Computed values

LiSrNiF₆ in P3̄1c was studied in r2SCAN+U, where its shear modulus G equals 26.5 GPa, its elastic modulus (E) equals 69.7 GPa, its Poisson's ratio equals 0.31, its mass density equals 3.72 g/cm3, its inverse volume compressibility equals 62.7 GPa and its elastic anisotropy index Aᵁ equals 2.1.
Within HSE06 hybrid DFT, TlYIn₂Br₆ in R3 is found to have a computed band-gap energy of 3.6 eV.
SrPdCuSb₂ in P4/nmm was studied in r2SCAN meta-GGA, where its EFG Vzz (Sr) equals 2.48 ×10²¹ V/m², its η of the EFG at Sr equals 0.00, its Sr NQCC (absolute value) equals 18.3 MHz, its position of the highest-frequency peak in the strontium NQR spectrum equals 3.05 MHz, its EFG Vzz (Pd) equals -4.75 ×10²¹ V/m² and its η of the EFG at Pd equals 0.00.
Within r2SCAN+rVV10, La₃YBi₂ in P4̄m2 is found to have a bulk modulus B0 of 52 GPa.
ZnCrPa₂O₈ in C2/m was studied in r2SCAN meta-GGA, where its mean combined spin moment of each Cr atom and the polarization it induces equals 2 Bohr magnetons.
Within r2SCAN meta-GGA, Nb-1212 (Sr₂GdCu₂NbO₈) in I4/mcm is found to have a spacing between the uppermost valence band and the next one of like spin of 0.01 eV.
La₅MgAg₄ in P4/mmm was studied in r2SCAN meta-GGA, where its La 5d contribution to N(EF) in states per eV per La atom equals 1.19, its La 4f contribution to N(EF) in states per eV per La atom equals 0.11 and its Ag 4d contribution to N(EF) in states per eV per Ag atom equals 0.072.
Within r2SCAN+rVV10, Ba2Ag3InSb4 in P-4m2 is found to have a Ba 5p orbital occupancy per atom of 6.0, a mean energy of the filled barium 5p states measured from the Fermi level of -14.31 eV, an Ag 4d orbital occupancy per atom of 9.8, a mean energy of the filled silver 4d states measured from the Fermi level of -5.17 eV, an In 5s orbital occupancy per atom of 1.4 and a mean energy of the filled indium 5s states measured from the Fermi level of -5.80 eV.
Sc₂Rh₃Ge₅ in Cmc2₁ was studied in r2SCAN meta-GGA, where its ρλ product along the least favorable axis equals 79.1 ×10⁻¹⁶ Ω m².
TaV2Sb in Ama2 was studied in r2SCAN meta-GGA, where its ΔEf equals -0.2 eV atom⁻¹.
RbLuMgTe₃ in P2₁/m was studied in r2SCAN+rVV10, where its average Bader volume per Rb atom equals 29.7 Å³, its average Bader volume per Lu atom equals 16.1 Å³, its average Bader volume per Mg atom equals 6.9 Å³ and its average Bader volume per Te atom equals 51.8 Å³.
Within r2SCAN meta-GGA, CaPd2Al2 in I4/mmm is found to have an EFG Vzz (Ca) of 0.64 ×10²¹ V/m², a η of the EFG at Ca of 0.00, a Ca NQCC (absolute value) of 0.631 MHz and a position of the highest-frequency peak in the calcium NQR spectrum of 0.135 MHz.
Within r2SCAN+rVV10, C10H13CuN3O7 in P-1 is found to have a magnetisation μ0M of 0.038 T.
Within r2SCAN meta-GGA, Co₂RuZnN in P4/mmm is found to have a d ln M/d ln V of 1.64 and an inverse volume compressibility of 224 GPa.
Within r2SCAN+U, La₃Mo₂O₁₀ in P1 is found to have a bulk modulus B0 of 97 GPa.
scheelite ThGeO₄ was studied in r2SCAN meta-GGA, where its in-plane electron effective mass m*ab equals 0.79 m0 and its electron effective mass along c equals 0.69 m0.